Crystal & Space group & observed & Theory & Result \\
\hline
tetragonal ordered CdTe₀.₂₅Se₀.₂₅S₀.₅ & I4̄2m & - & r²SCAN & density ρ 5.25 g/cm3; E$_{compound}$ − E$_{competing}$ phases 25 meV atom⁻¹; energy of cohesion 2.59 eV/atom \\
InSiP & Imm2 & - & r²SCAN+rVV10 & density ρ 4.11 g/cm3; E$_{compound}$ − E$_{competing}$ phases 53 meV atom⁻¹; energy of cohesion 3.85 eV/atom \\
Rb$_2$PbCl$_6$ & #225 & - & r²SCAN & density ρ 3.60 g/cm3; E$_{compound}$ − E$_{competing}$ phases -46 meV atom⁻¹; energy of cohesion 2.91 eV/atom \\
NiV2O6 & C2/c & - & r²SCAN+U & density ρ 3.61 g/cm3; E$_{compound}$ − E$_{competing}$ phases 1 meV atom⁻¹ \\
L21 Cu$_2$ZrAl & - & - & r²SCAN & density ρ 6.82 g/cm3; E$_{compound}$ − E$_{competing}$ phases 7 meV atom⁻¹; energy of cohesion 4.66 eV/atom; total DOS at the Fermi energy 0.30 per eV per atom \\
Sc$_2$TeS$_2$ & #70 & - & r²SCAN & density ρ 3.83 g/cm3; E$_{compound}$ − E$_{competing}$ phases 38 meV atom⁻¹; energy of cohesion 5.15 eV/atom \\
Y3O4Cl & Cmcm & - & r²SCAN & density ρ 4.48 g/cm3; E$_{compound}$ − E$_{competing}$ phases 13 meV atom⁻¹; energy of cohesion 6.83 eV/atom \\
Gd$_3$Cu$_3$Sb$_4$ & #220 & - & r²SCAN & density ρ 8.59 g/cm3; E$_{compound}$ − E$_{competing}$ phases -2 meV atom⁻¹; energy of cohesion 4.22 eV/atom \\
BiPtSe & #198 & - & r²SCAN+rVV10 & density ρ 11.83 g/cm3; E$_{compound}$ − E$_{competing}$ phases -32 meV atom⁻¹; energy of cohesion 4.18 eV/atom; total DOS at the Fermi energy 0.46 per eV per atom \\
Mg$_5$ZnN$_4$ & #59 & - & r²SCAN & density ρ 3.32 g/cm3; E$_{compound}$ − E$_{competing}$ phases 98 meV atom⁻¹; energy of cohesion 3.62 eV/atom \\
Hf2TaGe2 & P4/mbm & - & r²SCAN & density ρ 12.70 g/cm3; E$_{compound}$ − E$_{competing}$ phases -7 meV atom⁻¹; energy of cohesion 6.39 eV/atom; total DOS at the Fermi energy 0.33 per eV per atom \\
InSb$_3$Te$_6$ & #160 & - & HSE06+D3 & density ρ 6.93 g/cm3; E$_{compound}$ − E$_{competing}$ phases 4 meV atom⁻¹ \\
Sr$_2$IrO$_4$ & #139 & - & r²SCAN & density ρ 7.39 g/cm3; E$_{compound}$ − E$_{competing}$ phases 26 meV atom⁻¹; energy of cohesion 5.33 eV/atom; total DOS at the Fermi energy 0.30 per eV per atom \\
Ba$_2$ScO$_4$ & #139 & - & r²SCAN & density ρ 5.48 g/cm3; E$_{compound}$ − E$_{competing}$ phases 57 meV atom⁻¹; energy of cohesion 5.78 eV/atom; total DOS at the Fermi energy 0.62 per eV per atom \\
schafarzikite-type MnSb$_2$O$_4$ & - & density 5.31 g/cm³ (Pb3O4 type, X-ray density) & r²SCAN+U & density ρ 5.22 g/cm3; E$_{compound}$ − E$_{competing}$ phases -34 meV atom⁻¹ \\
SnSbTe$_3$ & #11 & - & r²SCAN+rVV10 & density ρ 6.40 g/cm3; E$_{compound}$ − E$_{competing}$ phases 8 meV atom⁻¹; energy of cohesion 2.93 eV/atom; total DOS at the Fermi energy 0.47 per eV per atom \\
Sc$_4$C$_2$As & #63 & - & r²SCAN & density ρ 4.10 g/cm3; E$_{compound}$ − E$_{competing}$ phases -32 meV atom⁻¹; energy of cohesion 5.83 eV/atom; total DOS at the Fermi energy 0.17 per eV per atom \\
Sb$_4$Te$_2$S & #166 & - & r²SCAN+rVV10 & density ρ 6.04 g/cm3; E$_{compound}$ − E$_{competing}$ phases 15 meV atom⁻¹; energy of cohesion 2.88 eV/atom; total DOS at the Fermi energy 0.01 per eV per atom \\
Dy$_3$BiO$_4$Cl$_4$ & #38 & - & r²SCAN+rVV10 & density ρ 7.29 g/cm3; E$_{compound}$ − E$_{competing}$ phases -3 meV atom⁻¹ \\
orthorhombic CaSnN₂ (calcium tin nitride) & Pna2₁ & - & r²SCAN & density ρ 4.70 g/cm3; E$_{compound}$ − E$_{competing}$ phases 25 meV atom⁻¹; energy of cohesion 4.31 eV/atom \\
Li$_8$CdTl$_3$ & #8 & - & r²SCAN & density ρ 5.76 g/cm3; E$_{compound}$ − E$_{competing}$ phases 11 meV atom⁻¹; energy of cohesion 1.92 eV/atom; total DOS at the Fermi energy 0.32 per eV per atom \\
SrRh$_5$P$_2$ & #71 & - & r²SCAN & density ρ 8.74 g/cm3; E$_{compound}$ − E$_{competing}$ phases -6 meV atom⁻¹; energy of cohesion 5.24 eV/atom; total DOS at the Fermi energy 0.42 per eV per atom \\
Nb$_3$SiC & #63 & - & r²SCAN & density ρ 7.35 g/cm3; E$_{compound}$ − E$_{competing}$ phases -1 meV atom⁻¹; energy of cohesion 7.01 eV/atom; total DOS at the Fermi energy 0.44 per eV per atom \\
YPt2Au3 & Imm2 & - & r²SCAN & density ρ 15.95 g/cm3; E$_{compound}$ − E$_{competing}$ phases 7 meV atom⁻¹; energy of cohesion 4.94 eV/atom; total DOS at the Fermi energy 0.26 per eV per atom \\
In4SnBi4 & I4/m & - & r²SCAN+rVV10 & density ρ 9.09 g/cm3; E$_{compound}$ − E$_{competing}$ phases 131 meV atom⁻¹; energy of cohesion 2.60 eV/atom; total DOS at the Fermi energy 0.56 per eV per atom \\
Fe3Al2Ge & P63/mmc & - & r²SCAN & density ρ 6.22 g/cm3; E$_{compound}$ − E$_{competing}$ phases 52 meV atom⁻¹; energy of cohesion 4.32 eV/atom; total DOS at the Fermi energy 0.33 per eV per atom \\
LaVN$_3$ & #14 & - & r²SCAN & density ρ 5.07 g/cm3; E$_{compound}$ − E$_{competing}$ phases 108 meV atom⁻¹; energy of cohesion 5.79 eV/atom \\
Sc$_2$RhIn & #123 & - & r²SCAN & density ρ 6.52 g/cm3; E$_{compound}$ − E$_{competing}$ phases 30 meV atom⁻¹; energy of cohesion 4.76 eV/atom; total DOS at the Fermi energy 0.62 per eV per atom \\
ZnCr2O4 & Fd-3m & density 5.3 g/cm³ (cubic, 288 K) & r²SCAN & density ρ 5.39 g/cm3; E$_{compound}$ − E$_{competing}$ phases -58 meV atom⁻¹; energy of cohesion 5.11 eV/atom \\
Ba$_2$Cd$_3$Bi$_4$ & #64 & - & r²SCAN+rVV10 & density ρ 8.49 g/cm3; E$_{compound}$ − E$_{competing}$ phases -1 meV atom⁻¹; energy of cohesion 2.67 eV/atom; total DOS at the Fermi energy 0.32 per eV per atom \\
Mo$_3$Te$_4$ & #148 & - & r²SCAN+rVV10 & density ρ 7.40 g/cm3; energy of cohesion 4.29 eV/atom; total DOS at the Fermi energy 0.37 per eV per atom \\
Cs$_2$SnTe$_2$Se & #12 & - & r²SCAN+rVV10 & density ρ 4.50 g/cm3; E$_{compound}$ − E$_{competing}$ phases 4 meV atom⁻¹; energy of cohesion 3.08 eV/atom \\